Computed values

Q: What does r2SCAN+rVV10 give for Ba2Bi2CuPd in #187?
A: The permittivity at 633 nm (ε1) is 6.2 and the permittivity at 633 nm (ε2) is 11.

Q: What does r2SCAN give for Ag6InLa2 in #164?
A: The reflectance (450 nm) is 52 %, the reflectance (550 nm) is 62 %, the reflectance (633 nm) is 68 % and the reflectance (650 nm) is 69 %.

Q: What does r2SCAN give for the Mössbauer hyperfine parameters of 99Ru in CoGaMnRu in #216?
A: The isomer shift against Ru metal (Ru) is -0.26 mm/s, the quadrupole coupling (Ru) is -0.18 mm/s, the field gradient Vzz (Ru) is -2.27 ×10²¹ V/m² and the field gradient's asymmetry (Ru) is 0.00.

Q: What does r2SCAN give for PdZnZr in #63?
A: The bulk modulus is 142 GPa.

Q: What does r2SCAN give for B2LaO6Rh in #148?
A: The computed least direct gap is 2.39 eV.

Q: What does HSE06 give for CsLaCoO4 in P21/m?
A: The computed band gap is 3.07 eV.

Task: estimate the r2SCAN result for Ag4Al3La2Sn in #115.
Answer: computed band gap 0.00 eV

Task: estimate the r2SCAN result for AgAl2Au2La in #164.
Answer: plasma frequency 5.09 eV, rms Fermi velocity 6.65 ×10⁵ m/s, resistivity times mean free path 13.7 ×10⁻¹⁶ Ω m², lowest plasma frequency 3.03 eV, highest plasma frequency 5.85 eV and resistivity times mean free path along best axis 10.7 ×10⁻¹⁶ Ω m²

Q: What does r2SCAN give for strontium scandate in #63?
A: The shear modulus is 85.9 GPa, the Young's modulus is 217 GPa, the Poisson ratio is 0.27, the density is 4.56 g/cm³, the hydrostatic bulk modulus is 155 GPa and the universal anisotropy index is 0.26.
Measurements on SrSc2O4 (Pnma) find a density of 4.59 g/cm³.

Q: What does r2SCAN give for IrNi2Pt3 in #65?
A: The nearest neighbours (Ni–Pt) is 2.61 Å and the nearest neighbours (Ni–Ir) is 2.71 Å.

Task: estimate the HSE06 result for CaIrO3-type CoF3Na.
Answer: computed least direct gap 5.00 eV

Q: What does r2SCAN give for Ni3PtRh3 in #148?
A: The electrons per atom (filled shells, Ni 3d) is 8.7, the band centre from the Fermi level (filled shells, Ni 3d) is -2.21 eV, the electrons per atom (filled shells, Rh 4d) is 8.2, the band centre from the Fermi level (filled shells, Rh 4d) is -2.99 eV, the electrons per atom (filled shells, Pt 5d) is 8.9 and the band centre from the Fermi level (filled shells, Pt 5d) is -3.93 eV.